Within HSE06//r²SCAN+rVV10, the removal of one surface atom as SiF2(g) on Si(100)-(2×1), with one H on each dimer atom, after replacing 5.1 H per nm² by F (1.18 nm² cell) (remark: not checked against measurements; an upper bound) is found to have a ΔE_rem (minimum over sites found, any ligands supplied by the surface) of 4.73 eV.